Within HSE06-D3(BJ)//r²SCAN+rVV10, the etch step (*N)2(*NH)SiH + HCl(g) → (*N)2SiHCl···*NH2 (HCl adding across the Si-N back bond (to *NH)) on β-Si3N4(0001) with 6.0 Si-H and 6.0 NH per nm² (1.50 nm² cell) is found to have a theoretical E$_{gap}$ (thin slab, incl. surface states, before reaction) of 4.91 eV, a highest occupied level of the slab relative to the vacuum level before reaction of -5.74 eV and an E$_{LUMO}$ − E$_{vac}$ of the slab before reaction of -0.83 eV.

Within HSE06-D3(BJ)//r²SCAN+rVV10, the reaction O-H* + Zr(NMe2)4 → O-Zr(NMe2)3* + HNMe2 (first ligand exchange) on amorphous SiO$_2$ with a surface OH density of 4.1 nm⁻² (1.45 nm² cell) (remark: one patch of a glass that a learned potential made; other bonds change too) is found to have a theoretical thin-slab band gap including surface states after the reaction and removal of any gaseous product of 3.93 eV, a position of the slab's highest filled level on the vacuum scale following the reaction and release of any volatile product of -5.53 eV and an E$_{LUMO}$ of the reacted slab vs. vacuum (any gas-phase product removed) of -1.61 eV.

The etch step (*Ge)Si(OH)3 + H2O(g) → *GeH + Si(OH)4(g) (H2O breaking the last Si-Ge back bond) on Ge(111), with one H on each top Ge atom (1.25 nm² cell) was studied in HSE06-D3(BJ)//r²SCAN+rVV10 (remark: its k-points omit Γ, so the gap may be too wide), where its theoretical E$_{gap}$ (thin slab, incl. surface states, before reaction) equals 1.82 eV, its highest occupied level of the slab relative to the vacuum level before reaction equals -4.78 eV, its E$_{LUMO}$ − E$_{vac}$ of the slab before reaction equals -2.96 eV, its theoretical electronic gap of the thin slab model at the TS geometry, counting surface states equals 1.78 eV, its theoretical thin-slab band gap including surface states after the reaction step and removal of any gaseous product equals 1.82 eV and its highest occupied orbital energy ε$_{HOMO}$ of the slab relative to E$_{vac}$ (post-step, any volatile product removed) equals -4.87 eV.

Within HSE06-D3(BJ)//r²SCAN+rVV10, the reaction Si-H* + AlMe2Cl → Si-Me* + AlHMeCl (ligand's swap with surface hydrogen) on Si(100)-(2×1), with one H on each dimer atom (1.18 nm² cell) (remark: its k-points omit Γ, so the gap may be too wide) is found to have a theoretical energy gap of the unreacted thin slab including surface states of 2.12 eV, a highest occupied level of the slab relative to the vacuum level before the reaction of -5.50 eV, a vacuum-referenced LUMO level of the slab prior to the reaction of -3.38 eV, a theoretical E$_{gap}$ (thin slab, incl. surface states, TS) of 2.08 eV, a theoretical thin-slab band gap including surface states after the reaction and removal of any gaseous product of 2.11 eV and a position of the slab's highest filled level on the vacuum scale following the reaction and release of any volatile product of -5.33 eV.

Within HSE06-D3(BJ)//r²SCAN+rVV10, the reaction Ga(CH3)2* + H* → GaCH3* + CH4(g) (elimination from an adsorbed fragment; the group's CH3 leaves with the other site's H) at two bonded surface atoms (Ge-Ga(CH3)2 and Ge-H) on otherwise H-terminated Si(110) (1.25 nm² cell) (remark: its k-points omit Γ, so the gap may be too wide) is found to have a theoretical energy gap of the unreacted thin slab including surface states of 2.46 eV, a highest occupied level of the slab relative to the vacuum level before the reaction of -5.29 eV, a vacuum-referenced LUMO level of the slab prior to the reaction of -2.83 eV, a theoretical E$_{gap}$ (thin slab, incl. surface states, TS) of 2.30 eV, a theoretical thin-slab band gap including surface states after the reaction and removal of any gaseous product of 2.10 eV and a position of the slab's highest filled level on the vacuum scale following the reaction and release of any volatile product of -4.82 eV.